DFT results

According to r²SCAN, SrPdZn (space group P63/mmc) has a density ρ of 6.02 g/cc, an E_coh of 3.03 eV/atom and a density of states at the Fermi level of 0.357 per eV per atom.
According to r²SCAN, RuRh2Ge2 (space group P3m1) has a density ρ of 10.03 g/cc, an energy above the convex hull of competing phases of 96 meV/atom, an E_coh of 5.34 eV/atom and a density of states at the Fermi level of 0.44 per eV per atom.
According to r²SCAN, KEuO2 (space group R-3m) has a density ρ of 5.49 g/cc, an energy above the convex hull of competing phases of -162 meV/atom and an E_coh of 4.74 eV/atom. As measured, KEuO2 (R-3m) has a density of 5.47 g/cm³ (α-NaFeO2 type, powder, directly measured, not X-ray density).
According to r2SCAN+D4, CdW2O2S5 (space group C2) has a density ρ of 4.38 g/cc and an energy above the convex hull of competing phases of 297 meV/atom.
According to r²SCAN, Li4K2O3 (space group I4/mmm, no. 139) has a density ρ of 2.48 g/cc and an E_coh of 3.51 eV/atom.
At the r²SCAN level, Al5CuNd3 (space group P2/m, no. 10) shows a density ρ of 5.16 g/cc, an energy above the convex hull of competing phases of 30 meV/atom and a density of states at the Fermi level of 0.49 per eV per atom.
At the r2SCAN+rVV10 level, KI (space group Cmcm) shows a density ρ of 3.42 g/cc, an energy above the convex hull of competing phases of 36 meV/atom and an E_coh of 2.85 eV/atom. When KI (B1, Fm-3m) is measured, the density is 3.13 g/cm³. When KI (Fm-3m) is measured, the cohesive energy is 2.7 eV per atom.
At the GGA-PBEsol level, Ni2MgEr2 (space group Cmmm, no. 65) shows a density ρ of 8.08 g/cc and a density of states at the Fermi level of 0.74 per eV per atom.
At the r²SCAN level, PbRh2Er2 (space group Cmmm, no. 65) (spin-restricted) shows a density ρ of 11.35 g/cc and a density of states at the Fermi level of 0.573 per eV per atom.
At the r²SCAN level, Be4AuRh5 (space group P4/mmm, no. 123) shows a density ρ of 10.71 g/cc, an energy above the convex hull of competing phases of 49 meV/atom, an E_coh of 5.02 eV/atom and a density of states at the Fermi level of 0.82 per eV per atom.
According to r²SCAN, indium(I) iodide (space group Fm-3m, no. 225) has a density ρ of 4.73 g/cc, an energy above the convex hull of competing phases of 37 meV/atom and an E_coh of 2.33 eV/atom. As measured, InI (Cmcm) has a density of 5310 kg/m³ and a cohesive energy of 2.35 eV per atom.
At the r²SCAN level, lead hexafluorozirconate (space group Cmme, no. 67) shows a density ρ of 6.07 g/cc, an energy above the convex hull of competing phases of -17 meV/atom and an E_coh of 5.25 eV/atom. Experimentally, PbZrF6 (Cmme) has a density of 5.9 g/cm³.
At the GGA-PBE level, CsCo2P2 (space group I4/mmm) (no spin) shows a density ρ of 5.17 g/cc, an E_coh of 4.14 eV/atom and a density of states at the Fermi level of 0.48 per eV per atom.
According to r2SCAN+rVV10, VZr2As2 (space group I4/mmm, no. 139) has a density ρ of 7.10 g/cc, an energy above the convex hull of competing phases of 33 meV/atom, an E_coh of 5.71 eV/atom and a density of states at the Fermi level of 0.47 per eV per atom.
At the r2SCAN+rVV10 level, InBeF5 (space group Pnma, no. 62) shows a density ρ of 3.99 g/cc and an E_coh of 4.68 eV/atom.
At the r²SCAN level, Ag2Ca (space group Imma, no. 74) shows a density ρ of 6.15 g/cc, an energy above the convex hull of competing phases of -27 meV/atom, an E_coh of 2.89 eV/atom and a density of states at the Fermi level of 0.35 per eV per atom.
At the r²SCAN level, CdMgK4O4 (space group I222, no. 23) shows a density ρ of 3.28 g/cc, an energy above the convex hull of competing phases of 32 meV/atom and an E_coh of 3.34 eV/atom.
At the r²SCAN level, TlPd2Tm5 (space group Cmcm, no. 63) shows a density ρ of 10.68 g/cc, an energy above the convex hull of competing phases of 76 meV/atom and a density of states at the Fermi level of 0.99 per eV per atom.
According to r²SCAN, PdAcN (space group P4_2/mmc, no. 131) has a density ρ of 9.69 g/cc, an energy above the convex hull of competing phases of 137 meV/atom, an E_coh of 5.02 eV/atom and a density of states at the Fermi level of 0.12 per eV per atom.
At the r²SCAN level, MgNiGe (space group Pnma) shows a density ρ of 5.76 g/cc, an energy above the convex hull of competing phases of -10 meV/atom, an E_coh of 3.78 eV/atom and a density of states at the Fermi level of 0.39 per eV per atom.
According to r²SCAN, Ca8H (space group Fm-3m, no. 225) has a density ρ of 1.60 g/cc, an E_coh of 2.18 eV/atom and a density of states at the Fermi level of 0.796 per eV per atom.
According to r²SCAN, Nb2MgB5 (space group R-3m, no. 166) has a density ρ of 5.44 g/cc, an energy above the convex hull of competing phases of 39 meV/atom, an E_coh of 6.30 eV/atom and a density of states at the Fermi level of 0.29 per eV per atom.
At the GGA-PBE level, IrSrBa (space group F-43m, no. 216) shows a density ρ of 6.89 g/cc, an energy above the convex hull of competing phases of 70 meV/atom, an E_coh of 3.70 eV/atom and a density of states at the Fermi level of 1.07 per eV per atom.
At the GGA-PBE level, Ru2Sc4CsTe (space group Cmcm, no. 63) shows a density ρ of 4.51 g/cc, an energy above the convex hull of competing phases of -11 meV/atom, an E_coh of 4.82 eV/atom and a density of states at the Fermi level of 0.50 per eV per atom.
According to r²SCAN, Ta3Ba2Li2O10 (space group I4/mmm, no. 139) (spin-restricted) has a density ρ of 7.72 g/cc, an E_coh of 6.57 eV/atom and a density of states at the Fermi level of 0.217 per eV per atom.
At the r²SCAN level, Ni3Mg3Tb2 (space group Cm, no. 8) shows a density ρ of 6.14 g/cc, an energy above the convex hull of competing phases of 64 meV/atom and a density of states at the Fermi level of 0.58 per eV per atom.
At the r²SCAN level, AlNiPt2 (space group I4/mmm, no. 139) shows a density ρ of 14.50 g/cc, an E_coh of 5.59 eV/atom and a density of states at the Fermi level of 0.642 per eV per atom.
At the r2SCAN+rVV10 level, SnSiS3 (space group P21/c) shows a density ρ of 3.13 g/cc and an E_coh of 4.13 eV/atom.
According to r²SCAN, lanthanum borate (space group Pnma, no. 62) has a density ρ of 5.30 g/cc and an E_coh of 7.07 eV/atom. When LaBO3 (high-temperature monoclinic, P21/m) is measured, the density is 5.06 g/cm³ (directly measured density).
According to r²SCAN, La3Rh4Ge4 (space group Immm) has a density ρ of 8.23 g/cc, an energy above the convex hull of competing phases of -17 meV/atom, an E_coh of 5.45 eV/atom and a density of states at the Fermi level of 0.48 per eV per atom. When La3Rh4Ge4 (Immm) is measured, the density is 8.32 g/cm³ (U3Ni4Si4 type).
According to r²SCAN, ditungsten carbide (space group P-31m, no. 162) has a density ρ of 16.86 g/cc, an energy above the convex hull of competing phases of 127 meV/atom, an E_coh of 7.84 eV/atom and a density of states at the Fermi level of 0.54 per eV per atom. When W2C (hexagonal) is measured, the density is 17.3 g/cm³ (theoretical (fully dense), approximate) and the cohesive energy is 8.44 eV per atom (atomization energy from thermochemical data at 298 K).
According to r²SCAN, Ba4Sr2Al9 (space group R-3m) has a density ρ of 3.74 g/cc, an energy above the convex hull of competing phases of 16 meV/atom, an E_coh of 3.22 eV/atom and a density of states at the Fermi level of 0.51 per eV per atom.